Computed values

Within RPBE, ordered Zr₀.₅Ti₀.₅SiO₄ in P1 (remark: doubtful: it includes the strain energy of another functional's geometry) is found to have a formation energy referenced to the C2 phases of TiSiO₄ and ZrSiO₄ of -4.569 meV/atom.